Calculations on BaAg4Ge [Cmcm] with r2SCAN meta-GGA yield a distance between the nearest silver and germanium atoms of 2.59 Å and a distance between the nearest barium and silver atoms of 3.25 Å. With r2SCAN meta-GGA, we obtain for Sr3Sn2Ge2 [Immm] a nearest-neighbour spacing d(Ge–Ge) of 2.56 Å, a distance between the nearest tin and germanium atoms of 2.74 Å and a distance between the nearest strontium and germanium atoms of 3.33 Å. With r2SCAN meta-GGA, we obtain for tetragonal V2CoB2 [P4/mbm, No. 127] a nearest-neighbour spacing d(B–B) of 1.76 Å, a distance between the nearest cobalt and boron atoms of 2.23 Å and a distance between the nearest vanadium and boron atoms of 2.24 Å. With r²SCAN+U+rVV10, we obtain for Rb3Ti2Cl9 [Cmc21] a distance between the nearest titanium and chlorine atoms of 2.32 Å and a distance between the nearest rubidium and chlorine atoms of 3.41 Å. Calculations on TlHgRuCl6 [C2] with r²SCAN+rVV10 yield a distance between the nearest ruthenium and chlorine atoms of 2.35 Å, a distance between the nearest mercury and chlorine atoms of 2.64 Å and a distance between the nearest thallium and chlorine atoms of 3.00 Å. Calculations on monoclinic La4RuZn [C2/c, No. 15] with r2SCAN meta-GGA yield a distance between the nearest lanthanum and ruthenium atoms of 2.57 Å and a distance between the nearest lanthanum and zinc atoms of 3.15 Å. Calculations on Rb2KNpCl8 [P2/m] with r²SCAN+rVV10 yield a nearest-neighbour spacing d(Cl–Cl) of 2.60 Å, a distance between the nearest neptunium and chlorine atoms of 2.60 Å, a distance between the nearest potassium and chlorine atoms of 3.09 Å and a distance between the nearest rubidium and chlorine atoms of 3.14 Å. With r2SCAN meta-GGA, we obtain for KY2AgS4 [Cmcm] a distance between the nearest silver and sulfur atoms of 2.48 Å, a distance between the nearest yttrium and sulfur atoms of 2.74 Å and a distance between the nearest potassium and sulfur atoms of 3.07 Å. With r²SCAN+rVV10, we obtain for Be2(BO3)(OH)·H2O [Cc] a distance between the nearest hydrogen and oxygen atoms of 0.97 Å, a distance between the nearest boron and oxygen atoms of 1.37 Å and a distance between the nearest beryllium and oxygen atoms of 1.60 Å. Calculations on Ca2AsP [R3m] with r²SCAN+rVV10 yield a distance between the nearest arsenic and phosphorus atoms of 2.47 Å, a distance between the nearest calcium and phosphorus atoms of 2.82 Å and a distance between the nearest calcium and arsenic atoms of 2.91 Å. Calculations on BaRhPtBi2 [P21/m] with r²SCAN+rVV10 yield a distance between the nearest rhodium and bismuth atoms of 2.70 Å, a distance between the nearest platinum and bismuth atoms of 2.78 Å and a distance between the nearest barium and rhodium atoms of 3.23 Å. With r²SCAN+rVV10, we obtain for monoclinic C12H8O2S [P21, No. 4] a distance between the nearest carbon and hydrogen atoms of 1.08 Å, a distance between the nearest carbon and oxygen atoms of 1.21 Å, a nearest-neighbour spacing d(C–C) of 1.37 Å and a distance between the nearest carbon and sulfur atoms of 1.71 Å. With r2SCAN meta-GGA, we obtain for monoclinic Na2SrPuO4 [P2/m, No. 10] a distance between the nearest plutonium and oxygen atoms of 2.16 Å, a distance between the nearest strontium and oxygen atoms of 2.47 Å and a distance between the nearest sodium and oxygen atoms of 2.48 Å. Calculations on SrMgBi2 [I4/mmm] with r²SCAN+rVV10 yield a distance between the nearest magnesium and bismuth atoms of 2.96 Å, a nearest-neighbour spacing d(Bi–Bi) of 3.25 Å and a distance between the nearest strontium and bismuth atoms of 3.51 Å. With r2SCAN meta-GGA, we obtain for tetragonal Zr3Co [I-42m, No. 121] a distance between the nearest zirconium and cobalt atoms of 2.63 Å. With r2SCAN meta-GGA, we obtain for triclinic La8Si5ON14 [P-1, No. 2] a distance between the nearest silicon and oxygen atoms of 1.69 Å, a distance between the nearest silicon and nitrogen atoms of 1.70 Å, a distance between the nearest lanthanum and nitrogen atoms of 2.43 Å and a distance between the nearest lanthanum and oxygen atoms of 2.45 Å.